First-principles data

Within DFT-HSE06, V_O defect in amorphous In-Ga-Zn oxide, In/Ga/Zn = 2/1/1 (remark: a learned potential made the glass; not checked against measurements; the RPA puts such levels lower in energy) is found to have a standard deviation over samples of the transition level (+2/0, between each charge's most stable site) of 0.16 eV. A nearest-neighbor v_Al–Zn_Al pair in corundum (alumina) (lowest-energy configuration for each charge state) was studied in DFT-r2SCAN (remark: the pair may not be bound; not checked against measurements), where its relaxation volume (charge -3, Fermi level at the valence band top) equals 10.9 Å³ and its relaxation volume (charge -3, Fermi level at the conduction band bottom) equals -13.0 Å³. Within r2SCAN+rVV10, the band of the Hf-N stretch of NH2 bonded to two Hf (one mode per cell) at the reacting site after the step N-H* + MoO2Cl2 → N-MoO2Cl* + HCl on aminated m-HfO2(001) carrying 3.8 μ2-NH2 and 3.8 μ2-OH per nm² (1.1 nm² supercell) (remark: the product may have lower forms) is found to have a mean length of the stretching bonds of 2.186 Å and a Cartesian force constant between the bond's two atoms (along the bond) of 7.2 eV/Å². Within binary-encounter-Bethe (BEB) theory on G0W0 levels//ωB97X-D3(BJ), gaseous HfCpCl3 (name: trichloro(cyclopentadienyl)hafnium) (remark: not checked against measurements) is found to have a total electron-impact ionization cross section at 10 eV of 0.00988 Å², a total electron-impact ionization cross section at 12 eV of 0.708 Å², a total electron-impact ionization cross section at 15 eV of 4.01 Å², a total electron-impact ionization cross section at 20 eV of 10.1 Å², a total electron-impact ionization cross section at 30 eV of 18.3 Å² and a total electron-impact ionization cross section at 50 eV of 24.6 Å². a threefold-coordinated Ga atom with one dangling bond and three N neighbours, near the interface between SiO2 and the polar faces of Al0.25Ga0.75N (0.6 Å into the Al0.25Ga0.75N from interface 1, the metal face, (0001), of Al0.25Ga0.75N against SiO2, total charge 0, reaction: among the atoms of Ga-H + H2O, a step that breaks Ga-H and O-H and forms Ga-O and H-H) was studied in HISS (remark: one path at one site in one model; not checked against measurements), where its energy of the initial state relative to the neutral passivated site alone and H2O in the gas equals -2.35 eV and its energy of the final state relative to the neutral passivated site alone and H2O in the gas equals -1.13 eV. Within optB86b-vdW, a bilayer of GaSe-type Ga2SSe (S-Ga-Ga-Se from the bottom) on SnS2 in AbC BaaB stacking (sites labeled bottom to top, uppercase for anions and lowercase for cations, strained to the same lattice parameter) (remark: not checked against measurements; sensitive to the choice of valence shells) is found to have an energy relative to AbC AccA stacking of 1.59 meV per unit cell and an interlayer spacing between the facing atomic planes of 3.041 Å. Within r2SCAN+rVV10, Ta(110)-supported Mg6 cluster (without surface reaction) (remark: this method missed its lab check; a larger cell may hold a lower, longer shape) is found to have an energy of the heaped or upright form less the flat-lying form of 1.03 eV. The reaction N-H* + Si(nPr)Cl3 → N-Si(nPr)Cl2* + HCl (first ligand exchange) on β-Si3N4(0001), surface coverage 6.0 NH2 nm⁻² and 6.0 NH nm⁻² (surface cell area 1.50 nm²) was studied in RPBE//r2SCAN+rVV10 (remark: r2SCAN+rVV10 missed its lab check on barriers; other bonds change too), where its reverse barrier (largest rise from a minimum to a saddle) equals 1.28 eV.